Computed values

formula & symmetry & case & theory & remark & E$_{surf}$ [J m-2] \\
\hline
Ti2ZrCN2 & P3m1 & (11-20) surface, 7.7 Å film & LDA & doubtful: it includes the strain energy of another functional's geometry & 3.35 \\
wurtzite MgTe(10$\bar{1}$0) & #186 & 8.0 Å thick film & LDA & doubtful: it includes the strain energy of another functional's geometry & 0.37 \\
VGeSn(0 1 0) & #43 & 11.2 Å thick film & rVV10 & doubtful: it includes the strain energy of another functional's geometry & 0.87 \\
Zn$_3$SSe$_2$(11$\bar{2}$0) & #156 & 6.0 Å thick film & GGA-PBEsol & doubtful: it includes the strain energy of another functional's geometry & 0.54 \\